Calculated properties

Compound	Case	Method	Remark	Result
amorphous SiO2 with 4.1 OH per nm²	reaction AlMe2(OiPr) → AlC4H10O* + CH3* (AlMe2(OiPr) = isopropoxodimethylaluminium), 1.45 nm² cell, gas at 10 Pa	transition-state theory on HSE06-D3(BJ)//r²SCAN+rVV10	r2SCAN+rVV10 missed its lab check on sticking probabilities; one patch of a glass that a learned potential made; the adsorbed and transition states count from slightly different forms of the surface; the slab has a lower form; with estimated vibrations	log₁₀ of the net reaction rate per surface site (s⁻¹) at 150 °C, side reactions ignored -31.2; log₁₀ of the net reaction rate per surface site (s⁻¹) at 250 °C, side reactions ignored -22.8; log₁₀ of the net reaction rate per surface site (s⁻¹) at 350 °C, side reactions ignored -19.0; log₁₀ of the net reaction rate per surface site (s⁻¹) at 450 °C, side reactions ignored -16.8
bare Ru(0001)	reaction Ru(chd)(CO)3 → Ru(chd)(CO)2* + CO* (Ru(chd)(CO)3 = tricarbonyl(1,3-cyclohexadiene)ruthenium) at a full inhibitor layer of acetic acid (bound by AcOH → C2H3O2* + ½ H2; 7.6 per nm²), 1.57 nm² cell, gas at 10 Pa	transition-state theory on optB88-vdW//r²SCAN+rVV10	not checked against measurements; a surface atom is drawn up, over an unknown barrier; from a constrained structure, not a true saddle; the final products' energy is unknown; the inhibitors move aside, over an unknown barrier; the top may be a constrained point on the way into the layer; with estimated vibrations	log₁₀ of the net reaction rate per surface site (s⁻¹) at 150 °C, side reactions ignored -42.8; log₁₀ of the net reaction rate per surface site (s⁻¹) at 250 °C, side reactions ignored -35.4; log₁₀ of the net reaction rate per surface site (s⁻¹) at 350 °C, side reactions ignored -30.3
amorphous Si3N4 with 4.3 NH2 and 4.3 NH per nm²	reaction [C4H10N]H* + Ru(EtCp)2 → [C4H10N]Ru(EtCp)* + EtCpH (Ru(EtCp)2 = bis(ethylcyclopentadienyl)ruthenium) at a full inhibitor layer of butylamine (bound by BuNH2 → C4H11N*; 1.7 per nm²), less one molecule per cell,, 1.16 nm² cell, gas at 10 Pa	transition-state theory on HSE06-D3(BJ)//r²SCAN+rVV10	not checked against measurements; from a constrained structure, not a true saddle; its edge-sharing tetrahedra may be unusually reactive; one patch of a glass that a learned potential made; the final products' energy is unknown; the slab has a lower form; with estimated vibrations	log₁₀ of the net reaction rate per surface site (s⁻¹) at 150 °C, side reactions ignored -47.9; log₁₀ of the net reaction rate per surface site (s⁻¹) at 250 °C, side reactions ignored -39.0; log₁₀ of the net reaction rate per surface site (s⁻¹) at 350 °C, side reactions ignored -33.0
bare tungsten(110)	reaction [C5H4N]* + Hf(NEtMe)4 → NEtMe* + [C5H4N]Hf(NEtMe)3* (Hf(NEtMe)4 = tetrakis(ethylmethylamido)hafnium) at a full inhibitor layer of pyridine (bound by pyridine → C5H4N* + ½ H2; 4.7 per nm²), less one molecule per cell,, lateral cell area 1.48 nm², under 10 Pa of gas	transition-state theory on r²SCAN+rVV10	not checked against measurements; from a constrained structure, not a true saddle; the product can fall back, so it assumes a further step that takes 1 s; with estimated vibrations	log₁₀ of the net reaction rate per surface site (s⁻¹) at 150 °C, side reactions ignored -24.1; log₁₀ of the net reaction rate per surface site (s⁻¹) at 250 °C, side reactions ignored -23.4; log₁₀ of the net reaction rate per surface site (s⁻¹) at 350 °C, side reactions ignored -22.9
amorphous HfO2 with 6.7 OH per nm²	reaction O-H* + Hf(NMe2)4 → O-Hf(NMe2)3* + HNMe2 (Hf(NMe2)4 = tetrakis(dimethylamido)hafnium) at a full inhibitor layer of hexafluoroacetylacetone (enol) (bound by Hhfac + OH* → C5HO2F6* + H2O; 2.5 per nm²), 1.19 nm² cell, gas at 10 Pa	transition-state theory on rev-vdW-DF2//r²SCAN+rVV10	not checked against measurements; a surface atom is drawn up, over an unknown barrier; an unconfirmed saddle; one patch of a glass that a learned potential made; with estimated vibrations	log₁₀ of the net reaction rate per surface site (s⁻¹) at 150 °C, side reactions ignored -27.2; log₁₀ of the net reaction rate per surface site (s⁻¹) at 250 °C, side reactions ignored -23.0; log₁₀ of the net reaction rate per surface site (s⁻¹) at 350 °C, side reactions ignored -20.2
a-Al2O3 slab with 7.2 surface OH per nm²	reaction MoCl5 → MoCl4* + Cl* at a full inhibitor layer of butanoic acid (bound by nPrCOOH + OH* → C4H7O2* + H2O; 4.5 per nm²), lateral cell area 1.11 nm², under 10 Pa of gas	transition-state theory on r²SCAN+rVV10	not checked against measurements; from a constrained structure, not a true saddle; one patch of a glass that a learned potential made; the final products' energy is unknown; the slab has a lower form; with estimated vibrations	log₁₀ of the net reaction rate per surface site (s⁻¹) at 250 °C, side reactions ignored -27.4; log₁₀ of the net reaction rate per surface site (s⁻¹) at 400 °C, side reactions ignored -21.8; log₁₀ of the net reaction rate per surface site (s⁻¹) at 550 °C, side reactions ignored -18.3